Task: estimate the r2SCAN+rVV10 result for tetragonal Rb2PdCl4 (rubidium palladium chloride) [P4/mmm, No. 123].
Answer: average net Bader charge per Rb atom 0.86 e, average net Bader charge per Pd atom 0.64 e and average net Bader charge per Cl atom -0.59 e